InAl2N3 [Imm2], +2.4% equibiaxial strain in (001) by DFT-PBEsol => volume per atom 12 Å^3/atom
zinc-blende MgSe [F-43m], -1.5% equibiaxial strain in (001) by DFT (LDA) => lowest ω_opt(Γ) (< 0 if imaginary) 280.5 1/cm, mean high-frequency relative permittivity 4.767, long-wavelength index of refraction (isotropic average) 2.183, ne − no 0.005; vs measured: unstrained MgSe (phase not stated): refractive index = 2.44 (at 589 nm); unstrained MgSe (rock-salt, Fm-3m): electronic permittivity = 5.95
GaPSe4 [P-42c] by HSE06+D3 => calculated Eg 2.5 eV
NbRu4Zn2Ge [P4/mmm] by PBEsol+SOC => electronic DOS in a window of about ±0.2 eV centered on the Fermi energy 0.818 states/eV per atom